First-principles data

crystal & case & theory & remark & result \\
\hline
clean Mo(110) surface & reaction [C4H9S]* + MoCp2H2 → H* + [C4H9S]MoH(C5H5)2 (MoCp2H2 = bis(cyclopentadienyl)dihydridomolybdenum) at a full inhibitor layer of butanethiol (bound by BuSH → C4H9S* + ½ H2; 5.9 per nm²), surface cell area 1.54 nm² & optB88-vdW//r²SCAN+rVV10 & not checked against measurements; other bonds change too & reaction energy (from the separated reactants to the adsorbed products) 3.81 eV; reaction energy (from the separated reactants to the separated products) 1.96 eV \\
Ru(OH)(a) → Ru(a) + OH(a) on the (10-15) face of ruthenium & - & rev-vdW-DF2 & this method puts whole depositions too far uphill & reaction energy (each species adsorbed separately) -0.08 eV \\
decomposition step of surface-bound cyclic C(CH2)CCHCHCH to cyclic C(CH)CCHCHCH plus adsorbed H on Al/Sc-terminated Al3Sc(111) & - & r²SCAN+rVV10//rev-vdW-DF2 & not checked against measurements & reaction energy (each species adsorbed separately) 0.04 eV \\
NH2/NH-terminated amorphous Si3N4 (4.3 NH2/nm², 4.3 NH/nm²) & reaction [C5H7O2]* + Mo(CO)6 → [C5H7O2]Mo(CO)5* + CO at a full inhibitor layer of acetylacetone (enol) (bound by Hacac + NH2* → C5H7O2* + NH3; 3.4 per nm²), less one molecule per cell,, surface cell area 1.16 nm² & ωB97M-V//r²SCAN+rVV10 & not checked against measurements; its edge-sharing tetrahedra may be unusually reactive; one patch of a glass that a learned potential made; the slab has a lower form & reaction energy (from the separated reactants to the adsorbed products) -0.14 eV; reaction energy (from the separated reactants to the separated products) 0.02 eV \\
elementary step CHCHCCHCH* → CHCHC* + C2H2* on Si-terminated PtSi(011) (b < a < c setting) & - & optB88-vdW//rev-vdW-DF2 & not checked against measurements & reaction energy (each species adsorbed separately) 1.31 eV \\
the reaction MoO2(NH2)Br2* → MoO2(NH)Br2* + H* on Mo/N-terminated β-Mo2N(001) & - & rev-vdW-DF2 & this method puts whole depositions too far uphill & reaction energy (each species adsorbed separately) 0.46 eV \\
WHCl4* → WCl4* + H* on W(110) & - & RPBE//rev-vdW-DF2 & this method puts whole depositions too far uphill & reaction energy (each species adsorbed separately) -0.08 eV \\
RhF* + H* → Rh* + HF* over the Al/Rh-terminated RhAl (110) surface & - & r²SCAN+rVV10//rev-vdW-DF2 & this method puts whole depositions too far uphill & reaction energy (each species adsorbed separately) 0.66 eV \\
amorphous HfO2 with 6.7 OH per nm² & reaction O-H* + HfI4 → O-HfI3* + HI at a full inhibitor layer of ethanol (bound by EtOH + OH* → C2H5O* + H2O; 5.9 per nm²), 1.19 nm² cell & rev-vdW-DF2//r²SCAN+rVV10 & not checked against measurements; one patch of a glass that a learned potential made; the separated products may be too high & reaction energy (from the separated reactants to the separated products) 0.18 eV \\
dissociation of adsorbed CHCHCH into CHCHC* and H* on Al-terminated RuAl(100) & - & optB88-vdW//rev-vdW-DF2 & not checked against measurements & reaction energy (each species adsorbed separately) 0.78 eV \\
elementary step Co(CO)2(NO)* → Co(CO)2* + NO* on CoSi2(110) with mixed Co/Si termination & - & r²SCAN+rVV10//rev-vdW-DF2 & this method puts whole depositions too far uphill & reaction energy (each species adsorbed separately) -0.13 eV \\
CH3C(O)CHO* → CH3C(CH)O* + O* on Cu(111) & - & RPBE//rev-vdW-DF2 & not checked against measurements & reaction energy (each species adsorbed separately) 0.25 eV \\
amorphous Al2O3 with 7.2 OH per nm² & reaction CH3O3S* + H2 → MeSO3H + H* at a full inhibitor layer of methanesulfonic acid (bound by MeSO3H + OH* → CH3SO3* + H2O; 3.6 per nm²), 1.11 nm² cell & r²SCAN+rVV10 & this method missed its lab check on layers' densities and losses; one patch of a glass that a learned potential made; the reference surface relaxed to a lower form; the slab has a lower form & reaction energy (from the separated reactants to the adsorbed products) 1.47 eV; reaction energy (from the separated reactants to the separated products) 2.71 eV; desorption energy of the gaseous product 1.24 eV \\
dissociation of adsorbed TaCl2 into TaCl* and Cl* on Si-terminated TaSi2(10-12) & - & RPBE//rev-vdW-DF2 & this method puts whole depositions too far uphill & reaction energy (each species adsorbed separately) -0.16 eV \\
MgF2(110) & ligand transfer F* + BCl3 → Cl* + BFCl2, which hands Cl to a top Mg atom (originally bonded to 5 F), 1.58 nm² supercell & r²SCAN+rVV10 & not checked against measurements; the ligand ends on another atom & reaction energy (from the separated reactants to the separated products) -0.26 eV \\
Si(111) with one H on each top Si atom & etch step (*Si)GeH(OH)2 → *SiH + Ge(OH)2(g) (Ge(OH)2 leaving), 1.15 nm² supercell & ωB97M-V//r²SCAN+rVV10 with a CCSD(T) cluster correction & r2SCAN+rVV10 missed its lab check on desorption & reaction energy (to the separated products) 0.68 eV; desorption energy of the gaseous product 0.21 eV \\
Rh(111) with a terrace Cl coverage of 4.0 nm⁻² & etch step *RhCl + *Cl → RhCl2(g) (the Rh is an adatom, and takes Cl from the terrace), 0.99 nm² supercell & rev-vdW-DF2//r²SCAN+rVV10 & not checked against measurements; its electronic state is in doubt; r2SCAN+rVV10's magnetism here may be an artefact; the open-shell product is less sure & reaction energy (to the separated products) 3.85 eV; desorption energy of the gaseous product 4.11 eV; desorption energy of the gaseous product (from its lowest adsorbed form found) 4.31 eV \\
a-SiCN:H with 39 at.% H (modeled as Si36N22C28H54) & reaction Si-C + H2 → Si-H + H-C of one molecule with one Si-C bond, scission of one typical 1.89 Å bond, first shell of attacked Si: 1 N + 3 C, of departing C: 4 Si, Si–C–Si angles involving this bond 89°, 104° and 132° & PBE0-D3(BJ) on r²SCAN+rVV10 geometries & the same calculation in r2SCAN+rVV10 missed its lab check on reaction energies; the glass is a bond-switching model & reaction energy (from the free gas and the empty glass, negative if favourable) 1.75 eV \\
Ir(CH2CHCH2)2* → Ir(CH2CHCH2)(CH2CHCH)* + H* on Ir(111) & - & RPBE//rev-vdW-DF2 & this method puts whole depositions too far uphill & reaction energy (each species adsorbed separately) -0.25 eV \\
otherwise H-covered Si(001)-2×1 & reaction SiH2CH3* + H* → SiH2* + CH4(g) (elimination from an adsorbed fragment; the group's CH3 leaves with the other site's H) at the two atoms of one dimer (Ge-SiH2CH3 and Ge-H), 2.36 nm² cell & rev-vdW-DF2//r²SCAN+rVV10 & not checked against measurements; the path's product lies well above the lowest & reaction energy (to the separated products) 1.52 eV; reaction energy (to the adsorbed products, before desorption) 1.42 eV; desorption energy of the gaseous product 0.10 eV \\
*AlH3 → *AlH2 + *H on the Al/Ir-terminated IrAl(110) facet & - & r²SCAN+rVV10//rev-vdW-DF2 & this method puts whole depositions too far uphill; a bond is so stretched that an adsorbate may be little more than its pieces & reaction energy (each species adsorbed separately) -0.19 eV \\
reaction AlH2* + CuCl* → AlH2Cl* + Cu* on the Al-terminated θ-CuAl2(001) surface & - & r²SCAN+rVV10//rev-vdW-DF2 & this method puts whole depositions too far uphill; the surface itself rearranges & reaction energy (each species adsorbed separately) -0.25 eV \\
amorphous Ta2O5 surface with 4.7 OH groups per square nanometer & reaction O-H* + HfCl4 → O-HfCl3* + HCl (first ligand exchange), cell area 1.27 nm² & HSE06-D3(BJ)//r²SCAN+rVV10 & not checked against measurements; one patch of a glass that a learned potential made; other bonds change too & reaction energy (from the separated reactants to the separated products) -1.58 eV; desorption energy of the gaseous product 0.46 eV \\
*CH2CHNH2 → *CHCHNH2 + *H on the Al/Ni-terminated NiAl(110) facet & - & r²SCAN+rVV10//rev-vdW-DF2 & not checked against measurements & reaction energy (each species adsorbed separately) -0.08 eV \\
clean (100) surface of TiN & reaction Ru(EtCp)2 → C14H17Ru* + H* (by C-H scission, on the surface's metal atoms; Ru(EtCp)2 = bis(ethylcyclopentadienyl)ruthenium) at a full inhibitor layer of hexamethyldisilazane (bound by SiMe3(NHSiMe3) → Si2C6H18N* + ½ H2; 1.7 per nm²), less one molecule per cell,, surface cell area 1.78 nm² & rev-vdW-DF2//r²SCAN+rVV10 & not checked against measurements; its electronic state is in doubt; other bonds change too & reaction energy (from the separated reactants to the adsorbed products) -0.09 eV \\
monoclinic ZrO2(-111), hydroxylated (4.5 bridging OH per nm²) & reaction Ru(chd)(CO)3 → Ru(chd)(CO)2* + CO (Ru(chd)(CO)3 = tricarbonyl(1,3-cyclohexadiene)ruthenium), surface cell area 1.33 nm² & ωB97M-V//r²SCAN+rVV10 & not checked against measurements & reaction energy (from the separated reactants to the adsorbed products) -0.24 eV; reaction energy (from the separated reactants to the separated products) 0.02 eV; desorption energy of the gaseous product 0.26 eV \\
surface reaction CH2OH* → CH2* + OH* on the N termination of ε-phase TaN(10-11) & - & RPBE//rev-vdW-DF2 & not checked against measurements & reaction energy (each species adsorbed separately) -2.04 eV \\
C2H4* dissociation to CH2CH* + H* over the hexagonal MoSi2(10-11) surface with Si termination & - & r²SCAN+rVV10//rev-vdW-DF2 & not checked against measurements & reaction energy (each species adsorbed separately) 0.14 eV \\
reaction Ti(Cp)* + H* → Ti* + CpH* on Si-terminated C54-TiSi2(111) & - & RPBE//rev-vdW-DF2 & this method puts whole depositions too far uphill & reaction energy (each species adsorbed separately) 2.12 eV \\
MoI4* + SiI3* → MoI3* + SiI4* on Mo5Si3(110) (Si termination) & - & optB88-vdW//rev-vdW-DF2 & this method puts whole depositions too far uphill & reaction energy (each species adsorbed separately) -1.93 eV \\
OH-terminated amorphous SiO2 (4.1 OH nm⁻²) & reaction [C2H2N3]* + HfCp(NMe2)3 → NMe2* + [C2H2N3]Hf(C5H5)(NMe2)2 (HfCp(NMe2)3 = (cyclopentadienyl)tris(dimethylamido)hafnium) at a full inhibitor layer of 1,2,4-triazole (bound by triazole + OH* → C2H2N3* + H2O; 3.4 per nm²), less one molecule per cell,, surface cell area 1.45 nm² & ωB97M-V//r²SCAN+rVV10 & not checked against measurements; one patch of a glass that a learned potential made; the slab has a lower form & reaction energy (from the separated reactants to the separated products) -0.74 eV \\
elementary step SiH3CH2CHCH2* → CH2CHCH2* + SiH3* on CoSi(100) with mixed Co/Si termination & - & optB88-vdW//rev-vdW-DF2 & not checked against measurements & reaction energy (each species adsorbed separately) -0.12 eV \\